the third TS of HF2⁻-induced Si–N bond scission in aqueous SiF3-N(SiH3)2 (a molecular model of silicon nitride) (1 further explicit water, etchant at 1 mol/L, associative path; at this point: Si-N breaks) was studied in B3LYP-D4/C-PCM, where its Si–N distance to the leaving group equals 2.827 Å and its magnitude of the imaginary wavenumber equals 43 cm-1.
transition state 3 for Si-N bond scission of SiF3-N(SiH3)2 (cluster model of Si3N4) by H2O in water (6 further explicit waters, in pure water, associative path; at this point: H transfer) was studied in B3LYP-D4/C-PCM, where its Si–N distance to the leaving group equals 1.823 Å and its magnitude of the imaginary wavenumber equals 931 cm-1.
Within B3LYP-D4/C-PCM, the second saddle point along the path for aqueous-phase Si–N cleavage by HF2⁻ in a SiF3–NHSiH3 cluster representing silicon nitride (6 further explicit waters, etchant at 1 mol/L, associative path; at this point: 4 H transfers) is found to have a Si–N distance to the leaving group of 1.731 Å and a magnitude of the imaginary wavenumber of 455 cm-1.
Within B3LYP-D4/C-PCM, intermediate II of the aqueous-phase cleavage of Si–N in Si(NHSiH3)(OH)2–NHSiH3 (silicon nitride cluster) by H3PO4 together with H3O⁺ (3 further explicit waters, etchant at 1 mol/L, its parts already together, associative path; at this point: adduct) is found to have a Si–N distance to the leaving group of 2.010 Å.
Within ωB97X-D3(BJ), the gas-phase protolysis SiH(N(CH3)2)3 + CH3OH → SiH(N(CH3)2)2(OCH3) + HN(CH3)2 is found to have a length of the reacting Si–N bond in the first reactant of 1.72 Å, a BO_Mayer(Si–N) of the reacting bond in reactant 1 of 1.14, a q_Hirshfeld(Si) in the first reactant of 0.41 e, a r(H-O) for the reacting bond of reactant 2 of 0.96 Å and a Mayer bond order in reactant 2 of the H–O bond involved in the reaction of 0.98.
the transition state of the gas-phase silylation Nb(N(CH3)2)5 + Si2H6 → Nb(N(CH3)2)4(SiH3) + SiH3N(CH3)2 (singlet path) was studied in ωB97X-D3(BJ), where its length of the forming Si–N bond equals 1.95 Å and its Mayer bond order between the bond-forming Si and N atoms equals 0.57.
the third intermediate in the aqueous cleavage of the Si-N bond of SiF2-NH in the ring SiF2NH(SiH2NH)3 (a cluster model of silicon nitride) by F⁻ (3 further explicit waters, etchant at 1 mol/L, associative path; at this point: adduct) was studied in B3LYP-D4/C-PCM, where its Si–N distance to the leaving group equals 1.851 Å, its d(Si–O) of the new bond equals 1.665 Å and its angle θ between the newly formed bond and the bond to the leaving group (LG) equals 113 deg.